Simulation summary

crystal  symmetry  case  theory  remark  result
PoO2  No. 225  +3% (001) biaxial strain, out-of-plane dimension fixed  DFT-PBEsol  -  E_strained − E_unstrained 30.71 meV/atom; mean in-plane normal stress in the tension-positive convention 11.39 GPa
NaLiH4O2BrI  Pm  at 8 GPa  DFT-PBEsol  without LO-TO splitting  highest-frequency Γ mode without LO–TO splitting 3330 cm⁻¹